First-principles data

## the gas-phase dissociation MgH(NiPr2) → Mg(NiPr2) + H
PBE0-D3(BJ)//ωB97X-D3(BJ) results
remark: not checked against measurements
bond dissociation energy at 0 K: 2.85 eV

## fluorosilicate glass (SiOF) with 7% F (modelled as Si36F8O68), reaction Si-F + H2S → Si-SH + HF of one molecule with one Si-F bond, at one 1.58 Å bond picked as typical, with the attacked Si bonded to F at 1.58, O at 1.61, O at 1.61 and O at 1.61 Å, and the leaving F to 1 Si, at the transition state
r²SCAN+rVV10 results
remark: the glass is a bond-switching model
Bader charge of the attacked Si: 3.16 e
Bader charge of the leaving F: -0.78 e
Bader charge of the molecule's S: -0.39 e
Bader charge of the transferred H: 0.42 e

## GaN, Mn-on-Ga substitution next to a Ca-on-Ga substitution (MnGa–CaGa), charge +1, spin 1, about Cs symmetry, nucleus: Ca with 4 N at 2.21 to 2.29 Å, part of the defect, 3.18 Å from the atom with the most spin
hybrid DFT (HSE06) results
remark: the isotropic part lacks core polarization
isotropic ⁴³Ca hyperfine coupling a: -1.68 MHz
axial ⁴³Ca hyperfine coupling b (A∥ = a + 2b): -0.15 MHz

## P_Si at the coincidence-site interface between C54 TiSi$_2$(001) and WC-structure TaN(0001) terminated by Ta, lowest-energy site, 1 solute per 1.38 nm² of interface area, 7:19 surface unit-cell matching, 4.2° relative rotation, TaN strains -1.2% and -1.8%, a ≤ b ≤ c axis order
DFT (r2SCAN) results
remark: an idealized interface, with no sites tried inside the TaN; the host has moments that may be an artifact
shortest P-Si distance from the solute: 2.35 Å
shortest P-Ti distance from the solute: 2.40 Å
shortest P-Ta distance from the solute: 2.51 Å
Bader charge of the P solute: -1.45 e
Voronoi volume of the P solute: 14.0 Å³

## tungsten (110) (clean starting surface, added hydrogen coverage 10.6 nm⁻²), recoil ejection of W from the surface, outward kick perpendicular to the surface on the W atom (10 W-W plus 3 W-H surface bonds, 1.06 Å below the top atom), 0.85 nm² supercell at 0 K
DFT (r2SCAN) results
mean length of its W-W bonds to the surface (before the kick): 2.90 Å
mean length of its W-H bonds to the surface (before the kick): 1.96 Å
Bader charge of the kicked W (before the kick): 0.36 e
mean Bader charge of the H bonded to it (before the kick): -0.42 e
mean Bader charge of the W bonded to it (before the kick): 0.16 e

## SiHCH$_3$/HfSi(210) adsorption system (Si-terminated surface, crystal axes chosen so that b < c < a)
r²SCAN+rVV10//rev-vdW-DF2 results
remark: the same calculation in rev-vdW-DF2 missed its lab check
formation energy (against CH4(g), SiH4(g) and H2(g)): -0.50 eV

## AlN, Ti-on-Al substitution next to a Li-on-Al substitution (TiAl–LiAl), charge -1, atom: Ti with 4 N at 1.83 to 1.99 Å, part of the defect
PBEsol ΔSCF on r²SCAN geometries results
remark: such values missed their lab check, which had only other elements
core-level Ti 2p binding-energy shift (relative to Ti on Al's site at charge +1): -1.20 eV

## β-Si$_3$N$_4$(0001) with 6.0 × 10¹⁴ NH$_2$/cm² and 6.0 × 10¹⁴ NH/cm², etch step (*N)2(*NH)Si(OCH3) + HCl(g) → (*N)2(*NH)SiCl + CH3OH(g) (HCl replacing OCH3), in-plane cell area of 1.50 nm²
r²SCAN+rVV10 results
remark: the saddle may be that of another motion; so low a frequency is only rough
lower bound on the transition state's imaginary frequency: 92 cm-1

## antipolar orthorhombic (Pbca) ZrO2 with Lu on 6.25% of the cation sites and compensating vacancies on 1.56% of the O sites, clamped to the polar phase's (111) plane at -2% biaxial strain, in its own lowest orientation, one quasi-random Zr30Lu2O63 cell
r²SCAN+rVV10 results
mean Bader charge of Lu: 2.19 e
mean Bader charge of Zr: 2.68 e
mean Bader charge of O: -1.35 e

## zinc-blende SiGe, interstitial vanadium diffusion, an ordered alloy, path: the lowest for long-range travel, charge 0
DFT (PBEsol) results
remark: a change of spin could lower the barrier; not checked against measurements
migration barrier: 1.54 eV
migration volume (positive if pressure raises the barrier): 13.0 Å³
slope of the migration barrier with tensile biaxial strain in the (001) plane (minimum over orientations): -87 meV/%
slope of the migration barrier with tensile biaxial strain in the (001) plane (maximum over orientations): -75 meV/%
slope of the migration barrier with tensile strain under uniaxial stress along [110] (minimum over orientations): -55 meV/%
slope of the migration barrier with tensile strain under uniaxial stress along [110] (maximum over orientations): -25 meV/%

## amorphous Ga-Zn-O with Ga:Zn = 2:1, Ga atom (bonded to 4 O; 3.96 Å from the defect) at an O vacancy (charge 0; the missing O was bonded to 3 Ga; nearest metals Ga at 1.4 Å, Ga at 1.9 Å, Ga at 2.7 Å, Zn at 3.2 Å and Ga at 3.5 Å)
DFT (r2SCAN) results
remark: such values missed their lab check; a learned potential made the glass
quadrupole coupling C_Q of ⁷¹Ga: 14.3 MHz
field-gradient asymmetry η: 0.48

## gas-phase dissociative ionization e⁻ + Co(CO)2(NO)(NMe3) → Co(CO)(NO)(NMe3)⁺ + CO + 2 e⁻
r²SCAN-D4//ωB97X-D3(BJ) results
remark: not checked against measurements
thermochemical threshold energy at 0 K: 8.49 eV